Calculated properties

Within optB88-vdW, tetragonal Bi in P4/nmm (at 1 gigapascals) (remark: doubtful) is found to have a mean Fermi velocity of 12.99 10⁵ m/s.

trigonal NbMo2 in P-3m1 was studied in DFT-PBEsol (remark: doubtful), where its mean Fermi velocity equals 7.576 10⁵ m/s.

rhombohedral ordered Zr0.5Ti0.5Ge in R-3m (uniaxially strained by +0.8% along [0001]) was studied in DFT (LDA) (remark: doubtful), where its mean Fermi velocity equals 3.654 10⁵ m/s.

PtAl3 in P4/mmm was studied in DFT-PBEsol (remark: doubtful), where its mean Fermi velocity equals 7.992 10⁵ m/s.

Ni3Si in Pm-3m (at 10 GPa) was studied in revPBE, where its mean Fermi velocity equals 1.669 10⁵ m/s.

Within rev-vdW-DF2, tetragonal Ag2CoAl in P4/mmm is found to have a mean Fermi velocity of 3.087 10⁵ m/s.

rhombohedral EuSrSeTe in R3m (uniaxially strained by -3% along [0001]) was studied in DFT-PBE, where its mean Fermi velocity equals 1.260 10⁵ m/s, its largest spin moment on one atom equals 6.611 μB, its energy relative to the unstrained cell equals 4.554 meV/atom and its uniaxial stress, positive in tension equals -1.382 GPa.

Within revPBE, trigonal In2AuSn in P3m1 (remark: doubtful) is found to have a mean Fermi velocity of 8.820 10⁵ m/s.

Within PBEsol+SOC, hexagonal ordered Hf0.5Ti0.5N in P-6m2 (in the HfZrN2 lattice) (remark: doubtful) is found to have a mean Fermi velocity of 3.590 10⁵ m/s.

hexagonal ZrN in P63/mmc was studied in DFT-r2SCAN (remark: doubtful), where its mean Fermi velocity equals 5.915 10⁵ m/s.

Within DFT (LDA), Al2PSb in R-3m (remark: doubtful) is found to have a mean Fermi velocity of 9.875 10⁵ m/s.

Within DFT-PBE, rhombohedral PdAu in R-3m (uniaxially strained by +2.4% along [1-100]) is found to have a mean Fermi velocity of 4.824 10⁵ m/s, an energy relative to the unstrained cell of 2.742 meV/atom and a uniaxial stress, positive in tension of 2.203 GPa.

Within DFT (LDA), L12 Pt3Zn (remark: doubtful) is found to have a mean Fermi velocity of 4.208 10⁵ m/s.

Within DFT-r2SCAN, AuCu3-type ThSn3 ((001) in-plane biaxial strain of -1%) (remark: doubtful) is found to have a mean Fermi velocity of 5.996 10⁵ m/s.

orthorhombic NiCu in Cmmm was studied in WC, where its mean Fermi velocity equals 3.236 10⁵ m/s.

Within DFT-PBE, hexagonal HfN in P63/mmc ((0001) in-plane biaxial strain of -3%) (remark: doubtful) is found to have a mean Fermi velocity of 5.240 10⁵ m/s.

Within DFT-r2SCAN, hcp Ni in P63/mmc (remark: doubtful) is found to have a mean Fermi velocity of 2.598 10⁵ m/s.

hexagonal LiIr in P-6m2 was studied in DFT-PBE, where its mean Fermi velocity equals 4.341 10⁵ m/s, its Drude plasma energy (mean over directions) equals 7.100 eV, its Drude plasma energy (in the basal plane) equals 8.687 eV, its Drude plasma energy (along c) equals 0.567 eV, its resistivity times mean free path, ρλ (mean over directions) equals 7.862 10⁻¹⁶ Ω m² and its resistivity times mean free path, ρλ (in the basal plane) equals 5.262 10⁻¹⁶ Ω m².

Within DFT-PBE, TiRuNiGa in P4mm (remark: doubtful) is found to have a mean Fermi velocity of 3.624 10⁵ m/s.

Within WC, Li3Cu in Pm-3m (remark: doubtful) is found to have a mean Fermi velocity of 6.628 10⁵ m/s.

InGaPSb in P3m1 was studied in DFT-PBEsol (remark: doubtful), where its mean Fermi velocity equals 3.644 10⁵ m/s.

Within DFT-r2SCAN, cubic NbN (remark: doubtful) is found to have a mean Fermi velocity of 8.614 10⁵ m/s.

Within DFT (LDA), CdMnTe2 in P-3m1 (-3% uniaxial strain along [0001]) is found to have a mean Fermi velocity of 3.524 10⁵ m/s, a spin polarisation near the Fermi level of -9.89 %, a largest spin moment on one atom of 3.748 μB, an energy relative to the unstrained cell of 2.097 meV/atom and a uniaxial stress, positive in tension of -0.680 GPa.

hexagonal FeCo2Pt in P-6m2 (in the FeCo2Ni lattice) was studied in DFT-PBEsol, where its mean Fermi velocity equals 2.532 10⁵ m/s, its spin polarisation near the Fermi level equals 25.40 %, its largest spin moment on one atom equals 1.164 μB, its Drude plasma energy (mean over directions) equals 5.947 eV, its Drude plasma energy (in the basal plane) equals 6.427 eV and its Drude plasma energy (along c) equals 4.847 eV.